Calculated properties

amorphous SiO2 with 1.4 free OH per nm², etch step (*O)3Si(OH) + HF(g) + H2O(g) → (*O)2SiF(OH) + *OH + H2O(g) (HF breaking the Si-O back bond, with H2O as the proton's relay), at the Si that starts bonded to O at 1.62, O at 1.63, O at 1.65 and O at 1.66 Å, whose 1.66 Å bond breaks, 1.45 nm² cell by RPBE//r2SCAN+rVV10 (remark: r2SCAN+rVV10 missed its lab check on barriers; one patch of a glass that a learned potential made; one site of one small amorphous model; other bonds change too; the surface is metastable, as it has a lower form) => overall reaction barrier, taken as the greatest climb from any state to a later one on the energy profile including desorption 1.08 eV
hydroxylated (0001) surface of α-Al2O3 with a bridging OH density of 15.3 nm⁻², reaction O-H* + O-Zr(NMe2)3* → (O)2Zr(NMe2)2* + HNMe2 (later ligand exchange; following O-H* + Zr(NMe2)4 → O-Zr(NMe2)3* + HNMe2; the grafted Zr is bonded to one O and two OH of the surface), 1.37 nm² cell by ωB97M-V//r2SCAN+rVV10 (remark: r2SCAN+rVV10 missed its lab check on barriers; the path ends above the lowest product, and the step's own rise may be far lower) => energetic span of the reaction path, desorption included (largest rise from any state to a later one) 0.87 eV
Ru(0001) with a terrace I density of 4.0 per nm², etch step *RuI + *I → RuI2(g) (the Ru is an adatom, and takes I from the terrace), 1.01 nm² cell by rev-vdW-DF2//r2SCAN+rVV10 (remark: not checked against measurements; its electronic state is in doubt; the open-shell product is less sure) => effective barrier including desorption, defined as the largest rise from any state to a later state 5.73 eV